crystal & space group & system & theory & result \\
\hline
MgAg$_2$GeS$_4$ & I$\bar{4}$2m, tetragonal & - & TM & volume 22.0 Å³ per atom \\
Pd$_2$CuSn$_4$ & R$\bar{3}$m, rhombohedral & (10$\bar{1}$0) biaxial strain, ε = +1.6% & MACE-MPA-0 (machine-learned potential) & frequency of the lowest Γ-point optical mode (negative values denote imaginary frequencies) 46.01 cm⁻¹ \\